Ag1 Al1 Cu1 [No. 216], with the lattice vectors of RuCuAl
functional: PBEsol
average nearest-neighbor distance: 2.429 angstrom
Ag-site bond length averaged over the 4 nearest neighbours: 2.429 angstrom

Al2 Ga1 P2 Sb1 [No. 8], with the lattice vectors of GaAl2P2As
functional: PBEsol
average nearest-neighbor distance: 2.348 angstrom
Sb-site bond length averaged over the 4 nearest neighbours: 2.562 angstrom

gold (Au), (110) plane strained biaxially by +3%, remaining dimensions unchanged
functional: PBEsol
average nearest-neighbor distance: 2.886 angstrom
shortest Au nearest-neighbour distance: 2.886 angstrom
largest Au–ligand distance in the first coordination shell: 2.973 angstrom

TiRu2Ga [P4/mmm], on the lattice of TiRu2Al
functional: PBEsol
average nearest-neighbor distance: 2.606 angstrom
Ga-site bond length averaged over the 8 nearest neighbours: 2.606 angstrom

KAuF6 [R-3m], on the lattice of KAsF6
functional: PBEsol
remark: doubtful
average nearest-neighbor distance: 2.023 angstrom
Au-site bond length averaged over the 6 nearest neighbours: 1.914 angstrom

Ga1 Li2 Pt1 [No. 216], with the lattice vectors of Li2PtAl
functional: PBEsol
average nearest-neighbor distance: 2.595 angstrom
Ga-site bond length averaged over the 8 nearest neighbours: 2.595 angstrom

KCdBi [P4/nmm], on the lattice of KCdSb
functional: PBEsol
average nearest-neighbor distance: 3.169 angstrom
Bi-site bond length averaged over the 4 nearest neighbours: 2.998 angstrom

gallium(III) arsenide (GaAs), ε = +2.4% along [110], all other strain components zero
functional: PBEsol
average nearest-neighbor distance: 2.474 angstrom
shortest As nearest-neighbour distance: 2.474 angstrom
largest As–ligand distance in the first coordination shell: 2.493 angstrom

Sr2PI [R-3m], on the lattice of Ca2PI
functional: PBEsol
average nearest-neighbor distance: 2.975 angstrom
Sr-site bond length averaged over the 3 nearest neighbours: 2.876 angstrom

gallium(III) antimonide (GaSb), ε = -3% along [001], all other strain components zero
functional: PBEsol
average nearest-neighbor distance: 2.619 angstrom
shortest Ga nearest-neighbour distance: 2.619 angstrom
largest Ga–ligand distance in the first coordination shell: 2.619 angstrom

graphite (carbon) [No. 194], shear strain of +1.5% between the [1-100] and [11-20] directions
functional: rev-vdW-DF2
average nearest-neighbor distance: 1.417 angstrom
shortest C nearest-neighbour distance: 1.417 angstrom
largest C–ligand distance in the first coordination shell: 1.430 angstrom

diamond cubic elemental tin, (001) plane strained biaxially by -3%, remaining dimensions unchanged
functional: r2SCAN
average nearest-neighbor distance: 2.787 angstrom
shortest Sn nearest-neighbour distance: 2.787 angstrom
largest Sn–ligand distance in the first coordination shell: 2.787 angstrom

Ge2 Pd2 Sr1 [No. 139], with the lattice vectors of CaPd2Ge2
functional: r2SCAN
average nearest-neighbor distance: 2.652 angstrom
Sr-site bond length averaged over the 16 nearest neighbours: 3.312 angstrom

zinc-blende ZnSe [F-43m], +2% biaxial strain in the (111) plane, other dimensions held
functional: PBEsol
average nearest-neighbor distance: 2.459 angstrom
shortest Se nearest-neighbour distance: 2.459 angstrom
largest Se–ligand distance in the first coordination shell: 2.475 angstrom

B20 PtGa, with the lattice vectors of PtAl
functional: PBEsol
average nearest-neighbor distance: 2.577 angstrom
Ga-site bond length averaged over the 7 nearest neighbours: 2.607 angstrom

Pd1 Si1 V1 [No. 129], with the lattice vectors of TiPdSi
functional: PBEsol
average nearest-neighbor distance: 2.556 angstrom
V-site bond length averaged over the 9 nearest neighbours: 2.664 angstrom

L12 TiPd3, with the lattice vectors of TiZn3
functional: PBEsol
average nearest-neighbor distance: 2.727 angstrom
Pd-site bond length averaged over the 12 nearest neighbours: 2.727 angstrom

Al2 Ge1 Mg1 N4 [No. 82], with the lattice vectors of MgGa2GeN4
functional: PBEsol
average nearest-neighbor distance: 1.933 angstrom
Al-site bond length averaged over the 4 nearest neighbours: 1.925 angstrom

Ge1 Pt2 Si1 Ti2 [No. 115], shear strain of +2.25% between the [001] and [110] directions
functional: PBEsol
average nearest-neighbor distance: 2.528 angstrom
shortest Ti nearest-neighbour distance: 2.514 angstrom
largest Ti–ligand distance in the first coordination shell: 2.582 angstrom

cobalt monoaluminide (CoAl) [No. 221], with the lattice vectors of IrAl
functional: PBEsol
average nearest-neighbor distance: 2.589 angstrom
Co-site bond length averaged over the 8 nearest neighbours: 2.589 angstrom

Ga2 P1 Sb1 [No. 156], with the lattice vectors of Ga2PAs
functional: PBEsol
average nearest-neighbor distance: 2.340 angstrom
Sb-site bond length averaged over the 4 nearest neighbours: 2.491 angstrom

B2 Nb1 Ta1 [No. 187], with the lattice vectors of TaNbC2
functional: r2SCAN
average nearest-neighbor distance: 2.134 angstrom
B-site bond length averaged over the 5 nearest neighbours: 2.166 angstrom

ZrSiC2 [P3m1], -4.5% biaxial strain in the (0001) plane, other dimensions held
functional: r2SCAN
average nearest-neighbor distance: 1.907 angstrom
shortest Si nearest-neighbour distance: 1.823 angstrom
largest Si–ligand distance in the first coordination shell: 1.928 angstrom

elemental sodium (Na) [No. 12]
functional: PBEsol
remark: doubtful
average nearest-neighbor distance: 3.647 angstrom
lattice parameter a: 6.280 angstrom
lattice parameter b: 3.710 angstrom
lattice parameter c: 9.339 angstrom
shortest distance between sodium and a neighbouring atom: 3.647 angstrom